Computed values

Within r2SCAN molecular dynamics, the recoil ejection of WH from the surface of initially bare W(110), then modified (added H: 4.7 per nm²) (kick along the outward normal to the group WH as a whole with ligands that it shared with its neighbours, which has 10 W-W, 1 W-H and 2 H-W bonds to the surface and whose W lies 1.11 Å below the highest atom, 0.85 nm² cell at 0 K, one trajectory after a recoil of 11.4 eV, the departing fragment being the kicked atoms with any ligands that hung on them, less any that have broken away) is found to have a Δz(t = 164.76 fs) of the outgoing fragment of 3.50 Å, a Δz(t = 217.18 fs) of the outgoing fragment of 4.01 Å and a Δz(t = 277.25 fs) of the outgoing fragment of 4.51 Å. The recoil ejection of AlF from the surface of restructured form of amorphous Al2O3 with F (AlF (bridging ligands included) given a 20.1 eV kick normal to and out of the surface, 3 Al-O and 1 F-Al bonds to the surface, Al lying 2.74 Å below the top atom, 1.11 nm² lateral cell, 0 K, one MD run, desorbing fragment = kicked atoms with retained ligands, minus any fragments that broke loose) was studied in r2SCAN molecular dynamics (remark: a learned potential made the glass), where its Δz(t = 5.92 fs) of the outgoing fragment equals 0.54 Å, its Δz(t = 12.05 fs) of the outgoing fragment equals 1.06 Å, its Δz(t = 18.43 fs) of the outgoing fragment equals 1.56 Å, its Δz(t = 24.96 fs) of the outgoing fragment equals 2.02 Å, its Δz(t = 33.74 fs) of the outgoing fragment equals 2.54 Å and its Δz(t = 43.86 fs) of the outgoing fragment equals 3.02 Å. Within r2SCAN molecular dynamics, the recoil ejection of Hf from the surface of initially bare amorphous HfO2, with O replaced by 2 Br at 0.8 per nm² (kick along the outward normal to the Hf atom, which has 5 Hf-O and 1 Hf-Br bonds to the surface and lies 1.65 Å below the highest atom, 1.19 nm² cell at 0 K, one trajectory after a recoil of 19.2 eV, the departing fragment being the kicked atoms with any ligands that hung on them, less any that have broken away) (remark: a learned potential made the glass) is found to have a Δz(t = 13.1 fs) of the outgoing fragment of 0.58 Å, a Δz(t = 23.93 fs) of the outgoing fragment of 1.03 Å, a Δz(t = 38.11 fs) of the outgoing fragment of 1.56 Å, a Δz(t = 50.96 fs) of the outgoing fragment of 2.01 Å, a Δz(t = 67.31 fs) of the outgoing fragment of 2.54 Å and a Δz(t = 85.09 fs) of the outgoing fragment of 3.03 Å. Within r2SCAN molecular dynamics, the recoil ejection of Zr from the surface of hydroxylated monoclinic ZrO2(-111) with 4.5 bridging OH per nm² (kick along the outward normal to the Zr atom, which has 6 Zr-O bonds to the surface and lies 2.05 Å below the highest atom, 1.33 nm² cell at 0 K, one trajectory after a recoil of 23.0 eV, the departing fragment being the kicked atoms with any ligands that hung on them, less any that have broken away) (remark: may be off, as the trajectory didn't conserve energy well) is found to have a Δz(t = 7.85 fs) of the outgoing fragment of 0.54 Å, a Δz(t = 16.21 fs) of the outgoing fragment of 1.07 Å, a Δz(t = 23.68 fs) of the outgoing fragment of 1.51 Å, a Δz(t = 34.18 fs) of the outgoing fragment of 2.03 Å, a Δz(t = 47.68 fs) of the outgoing fragment of 2.54 Å and a Δz(t = 64.18 fs) of the outgoing fragment of 3.02 Å. The recoil ejection of Mo from the surface of 1L MoS2 with 2.9 Cl_S substitutions per nm² (kick along the outward normal to the Mo atom, which has 4 Mo-S and 2 Mo-Cl bonds to the surface and lies 1.90 Å below the highest atom, 1.40 nm² cell at 0 K, one trajectory after a recoil of 12.14 eV, the departing fragment being the kicked atoms with any ligands that hung on them, less any that have broken away) was studied in r2SCAN molecular dynamics, where its Δz(t = 10.57 fs) of the outgoing fragment equals 0.50 Å, its Δz(t = 24.7 fs) of the outgoing fragment equals 1.03 Å, its Δz(t = 45.03 fs) of the outgoing fragment equals 1.54 Å, its Δz(t = 69.27 fs) of the outgoing fragment equals 2.05 Å, its Δz(t = 94.61 fs) of the outgoing fragment equals 2.58 Å and its Δz(t = 115.48 fs) of the outgoing fragment equals 3.02 Å. Within r2SCAN molecular dynamics, the recoil ejection of ZnCl from the surface of rearranged form of amorphous InGaZnO4 with OH, then modified (added HCl: 3.4 per nm²) (kick along the outward normal to the group ZnCl as a whole, which has 2 Zn-O bonds to the surface and whose Zn lies 1.08 Å below the highest atom, 1.16 nm² cell at 0 K, one trajectory after a recoil of 5.227 eV, the departing fragment being the kicked atoms with any ligands that hung on them, less any that have broken away) (remark: may be off, as the trajectory didn't conserve energy well; a learned potential made the glass) is found to have a Δz(t = 16.3 fs) of the outgoing fragment of 0.50 Å, a Δz(t = 34.3 fs) of the outgoing fragment of 1.01 Å, a Δz(t = 56.8 fs) of the outgoing fragment of 1.51 Å, a Δz(t = 85.3 fs) of the outgoing fragment of 2.01 Å, a Δz(t = 121.3 fs) of the outgoing fragment of 2.52 Å and a Δz(t = 167.8 fs) of the outgoing fragment of 3.00 Å.